The (001) surface of PdSi (P4/nmm) (15.1 Å film) was studied in GGA-PBE, where its mean distance to the nearest neighbour equals 2.465 Å, its distance between the film's outermost nuclei equals 13.25 Å and its shortest distance between two atoms equals 2.389 Å.
Within GGA-PBE, the (0 0 1) face of cubic TlCl (thallium chloride) (Fm-3m) (6.5 Å thick layer) is found to have a mean distance to the nearest neighbour of 2.969 Å, a distance between the film's outermost nuclei of 3.229 Å and a shortest distance between two atoms of 2.969 Å.
The (0001) face of hexagonal Sr3AlN3 (P63/m) (13.3 Å thick layer) was studied in GGA-PBEsol, where its mean distance to the nearest neighbour equals 2.148 Å, its distance between the film's outermost nuclei equals 10.83 Å and its shortest distance between two atoms equals 1.850 Å.
The (11-20) face of rhombohedral CuInSSe (R3m) (6.0 Å thick layer) was studied in GGA-PBE, where its mean distance to the nearest neighbour equals 2.360 Å, its distance between the film's outermost nuclei equals 4.406 Å and its shortest distance between two atoms equals 2.228 Å.
The (100) surface of AlSb (Cmcm) (5.5 Å film) was studied in GGA-PBEsol, where its mean distance to the nearest neighbour equals 2.697 Å, its distance between the film's outermost nuclei equals 3.481 Å and its shortest distance between two atoms equals 2.697 Å.
Within GGA-PBEsol, the (11-20) surface of AuAgI2 (R3m) (9.1 Å film) (remark: doubtful: the cells may differ in a second way, such as a distortion that only some of them made, so their differences needn't come from the stated change) is found to have a mean distance to the nearest neighbour of 2.636 Å, a distance between the film's outermost nuclei of 8.424 Å and a shortest distance between two atoms of 2.580 Å.
The (100) surface of W3Mo2 (C2/m) (6.5 Å film) was studied in GGA-PBE, where its mean distance to the nearest neighbour equals 2.619 Å, its distance between the film's outermost nuclei equals 4.878 Å and its shortest distance between two atoms equals 2.591 Å.
The (11-20) face of trigonal BaTaSbO6 (P312) (10.7 Å thick layer) was studied in GGA-PBEsol, where its mean distance to the nearest neighbour equals 2.012 Å, its distance between the film's outermost nuclei equals 10.24 Å and its shortest distance between two atoms equals 1.795 Å.
The (1 1 0) face of Heusler NbRu2Al (6.6 Å thick layer) was studied in GGA-PBE, where its mean distance to the nearest neighbour equals 2.609 Å, its distance between the film's outermost nuclei equals 4.597 Å and its shortest distance between two atoms equals 2.568 Å.
A nanosheet of orthorhombic SnGeSeTe (Pmc21) (layer count 2) was studied in rev-vdW-DF2, where its mean distance to the nearest neighbour equals 2.716 Å, its height between the outermost atoms equals 8.619 Å and its mean spacing of the layers equals 5.682 Å.
A (001)-oriented film of YN (yttrium nitride) (approximately 12 Å thick, with Lu on the outermost Y sites) was studied in DFT-LDA, where its mean distance to the nearest neighbour equals 2.296 Å, its height between the outermost atoms equals 9.379 Å and its distance from a replaced site to the nearest atom of the rest of the film equals 2.253 Å.
The (1 0 0) face of orthorhombic Hg2ZnTeS2 (Imm2) (6.4 Å thick layer) was studied in r2SCAN meta-GGA, where its mean distance to the nearest neighbour equals 2.430 Å, its distance between the film's outermost nuclei equals 4.683 Å and its shortest distance between two atoms equals 2.247 Å.
Within GGA-PBE, the (0 0 1) face of orthorhombic SrCuO2 (8.0 Å thick layer) is found to have a mean distance to the nearest neighbour of 2.037 Å, a distance between the film's outermost nuclei of 6.132 Å and a shortest distance between two atoms of 1.875 Å.
Within GGA-PBEsol, the (1 0 0) face of monoclinic PdAg2 (C2/m) (6.9 Å thick layer) is found to have a mean distance to the nearest neighbour of 2.779 Å, a distance between the film's outermost nuclei of 4.728 Å and a shortest distance between two atoms of 2.751 Å.
The (11-20) face of hexagonal LuAuGe (P63mc) (8.7 Å thick layer) was studied in DFT-LDA, where its mean distance to the nearest neighbour equals 2.639 Å, its distance between the film's outermost nuclei equals 6.885 Å and its shortest distance between two atoms equals 2.546 Å.
Within GGA-PBEsol, the (0 0 1) face of cubic Fe (iron) (Fm-3m) (8.5 Å thick layer) (remark: doubtful) is found to have a mean distance to the nearest neighbour of 2.354 Å, a distance between the film's outermost nuclei of 6.668 Å and a shortest distance between two atoms of 2.341 Å.